Computed values

DFT-r2SCAN gives LaCoGe (space group P4/nmm) a particle elongation (Gibbs–Wulff construction) of 1, a flatness of the equilibrium crystal shape of 2.35, a mean specific surface energy of the Wulff polyhedron of 0.754 J/m² and a formation energy of a 5-nanometer particle of -0.446 eV per atom.

DFT-r2SCAN gives Bi₂Eu₄O (space group I4/mmm) a particle elongation (Gibbs–Wulff construction) of 1, a flatness of the equilibrium crystal shape of 1.56, a percentage area of the main crystallographic form in the equilibrium habit of 38 %, a mean specific surface energy of the Wulff polyhedron of 0.59 J/m², a formation energy of a 5-nanometer particle of -1.543 eV per atom and a sphericity (Wulff construction) of 0.89.

DFT-r2SCAN gives Al₃FeMn₂ (space group P4/mmm) a particle elongation (Gibbs–Wulff construction) of 1.07, a flatness of the equilibrium crystal shape of 1, a mean specific surface energy of the Wulff polyhedron of 1.649 J/m², a formation energy of a 5-nanometer particle of -0.106 eV per atom and a sphericity (Wulff construction) of 0.91.

DFT-r2SCAN gives CrTi4S8 (space group C2/m) a particle elongation (Gibbs–Wulff construction) of 1.13, a flatness of the equilibrium crystal shape of 1.029, a percentage area of the main crystallographic form in the equilibrium habit of 57 %, a mean specific surface energy of the Wulff polyhedron of 0.49 J/m², a formation energy of a 5-nanometer particle of -1.423 eV per atom and a sphericity (Wulff construction) of 0.86.

DFT-r2SCAN gives Nb₂Ba₃S₇ (space group I4/mmm) a particle elongation (Gibbs–Wulff construction) of 1, a flatness of the equilibrium crystal shape of 1.23, a percentage area of the main crystallographic form in the equilibrium habit of 46 %, a mean specific surface energy of the Wulff polyhedron of 0.45 J/m², a formation energy of a 5-nanometer particle of -1.746 eV per atom and a sphericity (Wulff construction) of 0.87.

DFT-r2SCAN predicts that GaTi₄C₂ (space group Cmcm) has a particle elongation (Gibbs–Wulff construction) of 1.02, a flatness of the equilibrium crystal shape of 1.052, a percentage area of the main crystallographic form in the equilibrium habit of 50 %, a mean specific surface energy of the Wulff polyhedron of 2.15 J/m², a formation energy of a 5-nanometer particle of -0.571 eV per atom and a sphericity (Wulff construction) of 0.89.

r2SCAN+rVV10 gives AuKO (space group I4/mmm) a particle elongation (Gibbs–Wulff construction) of 1.09, a flatness of the equilibrium crystal shape of 1, a percentage area of the main crystallographic form in the equilibrium habit of 66 %, a mean specific surface energy of the Wulff polyhedron of 0.40 J/m², a formation energy of a 5-nanometer particle of -0.871 eV per atom and a sphericity (Wulff construction) of 0.831.

DFT-r2SCAN predicts that Sc₄PS₂ (space group Cmcm) has a particle elongation (Gibbs–Wulff construction) of 1.04, a flatness of the equilibrium crystal shape of 1.034, a percentage area of the main crystallographic form in the equilibrium habit of 39 %, a mean specific surface energy of the Wulff polyhedron of 1.00 J/m², a formation energy of a 5-nanometer particle of -1.537 eV per atom and a sphericity (Wulff construction) of 0.90.